Computed values

r²SCAN + T-matrix and Boltzmann transport run on GaInO4Zn (R3m), point defect Li_i, modeled as ordered, q = +1 defects at 1E20/cm³, no phonon scattering by electrons or holes (remark: this method missed its lab check on dopants that give free carriers; the defect's scattering is probably a little low; the real, disordered material conducts heat much less well) finished: κL (⊥ c, 300 K) = 23.3 W/(m·K), c-axis lattice thermal conductivity κL at room temperature = 18.3 W/(m·K)
HSE06 (partly with r²SCAN force constants) + T-matrix and Boltzmann transport run on zinc-blende AsB, point defect Ge_B, 1×10²⁰ cm⁻³ of defects in the +1 charge state, neglecting phonon-carrier scattering (remark: the same calculation in r2SCAN missed its lab check on dopants that give free carriers; from a small supercell, whose images affect the defect strongly) finished: LTC at room temperature with a 20 nm boundary MFP = 20.0 W/(m·K), LTC at room temperature with a 100 nm boundary MFP = 57.5 W/(m·K), LTC at room temperature with a 1000 nm boundary MFP = 124 W/(m·K)
PBEsol (partly with r²SCAN force constants) + T-matrix and Boltzmann transport run on zinc-blende CSi, point defect Br_C, 1×10²⁰ cm⁻³ of defects in the +3 charge state, neglecting phonon-carrier scattering (remark: the same calculation in r2SCAN missed its lab check on dopants that give free carriers; the defect's scattering is probably a little low; may not be converged in the phonon mesh; from a small supercell, whose images affect the defect strongly) finished: LTC at room temperature with a 20 nm boundary MFP = 28.0 W/(m·K), LTC at room temperature with a 100 nm boundary MFP = 57.0 W/(m·K), LTC at room temperature with a 1000 nm boundary MFP = 89.1 W/(m·K)
r²SCAN + T-matrix and Boltzmann transport run on beta-Si3N4 (P63/m), C on N's site, 2c (on the threefold axis) N site, neutral, 1 unpaired electron, averaged over directions (remark: this method missed its lab check; leaves out scattering by the defect's spin or reorientation; this method makes the pure crystal's conductivity far too high) finished: lattice thermal conductivity (LTC) with 1 × 10^17 defects/cm^3 at room temperature = 205 W/(m·K), phonon heat conductivity for 1 × 10¹⁸ defects per cubic centimetre at room temperature = 205 W/(m·K), κph (T = 300 K, n_def = 1 × 10¹⁹ cm⁻³) = 202 W/(m·K), lattice thermal conductivity at room temperature for a defect concentration of 1 × 10²⁰ cm⁻³ = 180 W/(m·K), κ_lat(300 K) at a defect concentration of 1×10²¹ cm⁻³ = 110 W/(m·K)
PBEsol (partly with r²SCAN force constants) + T-matrix and Boltzmann transport run on BN (F-43m), point defect Cu_i, 1×10²⁰ cm⁻³ of defects in the -1 charge state, neglecting phonon-carrier scattering (remark: the same calculation in r2SCAN missed its lab check on dopants that give free carriers; the defect's scattering is probably a little low; from a small supercell, whose images affect the defect strongly) finished: LTC at room temperature with a 20 nm boundary MFP = 50.4 W/(m·K), LTC at room temperature with a 100 nm boundary MFP = 104 W/(m·K), LTC at room temperature with a 1000 nm boundary MFP = 156 W/(m·K)
PBEsol (partly with r²SCAN force constants) + T-matrix and Boltzmann transport run on zinc-blende AsIn (F-43m), point defect F_As, charge state 0, off-center F resembling a vacancy-interstitial pair, defect density 1e20 cm⁻³ (remark: the same calculation in r2SCAN missed its lab check; the host's gap nearly or wholly closes in this functional; rough, as an atom is too loosely held to be harmonic) finished: LTC at room temperature with the defect modelled solely by its mass difference ΔM = 18.8 W/(m·K), lattice thermal conductivity κL at room temperature including only the force-constant perturbation of the defect = 7.07 W/(m·K)
PBEsol (partly with r²SCAN force constants) + T-matrix and Boltzmann transport run on wurtzite AlN (P63mc), Pb on Al's site, charge +1, no free-carrier scattering, 1e20 defects/cm³, averaged over directions (remark: the same calculation in r2SCAN missed its lab check on dopants that give free carriers; from a small supercell, whose images affect the defect strongly) finished: LTC at room temperature with the defect modelled solely by its mass difference ΔM = 110 W/(m·K)
PBEsol (partly with r²SCAN force constants) + T-matrix and Boltzmann transport run on diamond-cubic Ge, point defect Ta_Ge, q = -1, 2S = 2, no scattering by free electrons or holes (remark: the same calculation in r2SCAN missed its lab check on dopants that give free carriers; leaves out scattering by the defect's spin or reorientation; from a small supercell, whose images affect the defect strongly; the host's gap nearly or wholly closes in this functional; sensitive to a small gap between the defect's levels) finished: lattice thermal conductivity (LTC) with 1 × 10^17 defects/cm^3 at room temperature = 49.8 W/(m·K), phonon heat conductivity for 1 × 10¹⁸ defects per cubic centimetre at room temperature = 48.7 W/(m·K), κph (T = 300 K, n_def = 1 × 10¹⁹ cm⁻³) = 42.2 W/(m·K), lattice thermal conductivity at room temperature for a defect concentration of 1 × 10²⁰ cm⁻³ = 26.4 W/(m·K), κ_lat(300 K) at a defect concentration of 1×10²¹ cm⁻³ = 10.3 W/(m·K)
HSE06 (partly with r²SCAN force constants) + T-matrix and Boltzmann transport run on zinc-blende GeSi, point defect Be_Si, modeled as ordered, q = -2 defects at 1E20/cm³, no phonon scattering by electrons or holes (remark: the same calculation in r2SCAN missed its lab check on dopants that give free carriers; the change in the bonds probably reaches beyond the atoms calculated; the real, disordered material conducts heat much less well) finished: LTC at room temperature with the defect modelled solely by its mass difference ΔM = 123 W/(m·K), lattice thermal conductivity κL at room temperature including only the force-constant perturbation of the defect = 101 W/(m·K)
r²SCAN + T-matrix and Boltzmann transport run on alpha-BeO, point defect H_i, direction-averaged, defect charge +1, carrier-phonon scattering not included (remark: this method missed its lab check on dopants that give free carriers; the defect's scattering is probably a little low; rough, as an atom is too loosely held to be harmonic) finished: lattice thermal conductivity (LTC) with 1 × 10^17 defects/cm^3 at room temperature = 353 W/(m·K), phonon heat conductivity for 1 × 10¹⁸ defects per cubic centimetre at room temperature = 346 W/(m·K), κph (T = 300 K, n_def = 1 × 10¹⁹ cm⁻³) = 302 W/(m·K), lattice thermal conductivity at room temperature for a defect concentration of 1 × 10²⁰ cm⁻³ = 165 W/(m·K), κ_lat(300 K) at a defect concentration of 1×10²¹ cm⁻³ = 52.5 W/(m·K)
PBEsol (partly with r²SCAN force constants) + T-matrix and Boltzmann transport run on wurtzite GaN (P63mc), point defect Li_Ga, charge state -2, free-carrier scattering neglected, defect concentration 1 × 10²⁰ cm⁻³, directionally averaged (remark: the same calculation in r2SCAN missed its lab check on dopants that give free carriers; the defect's scattering is probably a little low) finished: LTC at room temperature with a 20 nm boundary MFP = 15.8 W/(m·K), LTC at room temperature with a 100 nm boundary MFP = 35.0 W/(m·K), LTC at room temperature with a 1000 nm boundary MFP = 70.0 W/(m·K)
r²SCAN + T-matrix and Boltzmann transport run on C (Fd-3m), point defect Te_C, defect charge +2, carrier-phonon scattering not included (remark: this method missed its lab check on dopants that give free carriers; rough, as it's largely extrapolated to long waves) finished: κ_lat(300 K) at a defect concentration of 1×10²¹ cm⁻³ = 109 W/(m·K)
PBEsol (partly with r²SCAN force constants) + T-matrix and Boltzmann transport run on alpha-Al2O3 (R-3c), Mn on Al's site, charge -1, 5 unpaired electrons, no free-carrier scattering, averaged over directions (remark: the same calculation in r2SCAN missed its lab check on dopants that give free carriers; the defect's scattering is probably a little low; leaves out scattering by the defect's spin or reorientation) finished: lattice thermal conductivity (LTC) with 1 × 10^17 defects/cm^3 at room temperature = 36.5 W/(m·K), phonon heat conductivity for 1 × 10¹⁸ defects per cubic centimetre at room temperature = 36.3 W/(m·K), κph (T = 300 K, n_def = 1 × 10¹⁹ cm⁻³) = 35.4 W/(m·K), lattice thermal conductivity at room temperature for a defect concentration of 1 × 10²⁰ cm⁻³ = 29.7 W/(m·K), κ_lat(300 K) at a defect concentration of 1×10²¹ cm⁻³ = 17.5 W/(m·K)
PBEsol (partly with r²SCAN force constants) + T-matrix and Boltzmann transport run on MgO (Fm-3m), B on O's site, charge +3, B relaxed off the site, like an interstitial beside a vacancy, no free-carrier scattering, 1e20 defects/cm³ (remark: the same calculation in r2SCAN missed its lab check on dopants that give free carriers; the defect's scattering is probably a little low) finished: LTC at room temperature with a 20 nm boundary MFP = 14.0 W/(m·K), LTC at room temperature with a 100 nm boundary MFP = 20.4 W/(m·K), LTC at room temperature with a 1000 nm boundary MFP = 26.9 W/(m·K)
r²SCAN + T-matrix and Boltzmann transport run on zinc-blende GaP (F-43m), Sb on Ga's site, neutral (remark: this method missed its lab check; rough, as it's largely extrapolated to long waves; its structure depends on the supercell's size) finished: κ_lat(300 K) at a defect concentration of 1×10²¹ cm⁻³ = 7.39 W/(m·K)